Calculated properties

Task: estimate the GGA-PBEsol result for a Sb_Ge center in Ti3Ge (space group Pm-3n, No. 223) (sublattice concentration 1/8).
Answer: energy of substitution 0.2 eV

Task: estimate the HSE result for Sb substituting for S (next to 1 Li) in Li2ThTl2S4 (space group C2/m) (1 in 16) (remark: doubtful: it includes the strain energy of another functional's geometry).
Answer: energy of substitution 3.2 eV

Q: What does HSE give for Al substituting for Ge in TiRh4Zn2Ge (space group P4/mmm) (1 in 4)?
A: The energy of substitution is -1.5 eV.

Q: What does r²SCAN give for a Co_Fe center in Ca2LaFeO6 (space group R-3, No. 148) (sublattice concentration 1/4) (remark: not the ground state)?
A: The energy of substitution is 1.9 eV.

Q: What does GGA-PBEsol give for a Ta_Sc center (15-fold site) in Sc2Ni12P7 (space group P-6, No. 174) (sublattice concentration 1/4)?
A: The energy of substitution is 2.1 eV.

Task: estimate the GGA-PBEsol result for a Ti_Ge center in alpha-cristobalite germanium(IV) oxide (space group P41212, No. 92) (sublattice concentration 1/8).
Answer: energy of substitution -3.9 eV

Task: estimate the r²SCAN result for Br substituting for F in Rb2CaZnF6 (space group Fm-3m) (1 in 24).
Answer: energy of substitution 3.6 eV

Task: estimate the r²SCAN result for Cl substituting for O in Na2LaO6I (space group R-3) (1 in 18).
Answer: energy of substitution 1.2 eV

Q: What does HSE give for an As_Sb center in La2Au4Ga3Sb (space group P-4m2, No. 115) (sublattice concentration 1/4)?
A: The energy of substitution is 0.0 eV.

Q: What does PET-OMat-S (machine-learned potential) give for a Sn_Bi center in Sr4PBiO (space group I4mm, No. 107) (sublattice concentration 1/5)?
A: The energy of substitution is 1.0 eV.

Q: What does HSE06+D3(BJ) give for a Sb_As center (site 1 of 4) in anorpiment (arsenious sulfide) (sublattice concentration 1/16) (remark: doubtful: it includes the strain energy of another functional's geometry)?
A: The energy of substitution is -0.2 eV.

Task: estimate the AM05 result for a Re_Mo center (14-fold site) in Ta2Mo3 (space group I4/mmm, No. 139) (sublattice concentration 1/15) (remark: doubtful: it includes the strain energy of another functional's geometry).
Answer: energy of substitution -0.3 eV

Q: What does r²SCAN give for a Hf_La center in Rb3LaCl6 (space group R-3, No. 148) (sublattice concentration 1/4)?
A: The energy of substitution is 3.4 eV.

Task: estimate the MS-PBEl result for Zn substituting for Ga in Y2GaSi2 (space group P4/mbm) (1 in 6) (remark: doubtful: it includes the strain energy of another functional's geometry).
Answer: energy of substitution 0.1 eV

Task: estimate the r²SCAN result for a Ga_In center in Y3Co3In (space group Cmcm, No. 63) (sublattice concentration 1/6).
Answer: energy of substitution -0.4 eV

Task: estimate the SevenNet-l3i5 (machine-learned potential) result for Fe substituting for Pd (site 2 of 2) in D022 VPd3 (space group I4/mmm) (1 in 24).
Answer: energy of substitution 0.6 eV